Calculated properties

Mg$_5$OSe$_4$ (Immm, No. 71) by HSE12 → average electron effective mass 0.21 m_0
Mg$_2$ZrPbO$_6$ (R3, No. 146) by DFT-HSE06 → average electron effective mass 0.57 m_0
TlPbBr3 (Pnma) by DFT-PBEsol → average electron effective mass 0.37 m_0
Ga$_2$Al$_4$P$_3$Sb$_3$ (P-4m2, No. 115), ordered, space group P-4m2, 22% unlike pairs by DFT-PBEsol → average electron effective mass 0.13 m_0